{"formula": "OPoSr2", "sg": "P4/nmm, #129", "xc": "HISS", "computed minimum vertical band gap [eV]": 2.958, "directional harmonic mean hole mass ⟨1/mh*⟩⁻¹ [m₀]": 0.465}
{"formula": "α-SSn", "sg": "Pnma, #62", "case": "Nb_{Sn}, 1/16 substitution", "xc": "PBE0", "cell spin magnetic moment [μB]": 3, "maximum local spin moment [μB]": 1.809}